Simulation summary

formula  system  method  remark  segregation energy from a substitutional site in bulk HfO2 (negative if bound) (most stable site) [eV]
silicon replacing Hf at the (011) twin boundary in monoclinic HfO$_2$  charge state 0, single solute atom in a 1.13 nm² boundary cell  r²SCAN  not checked against measurements  -2.00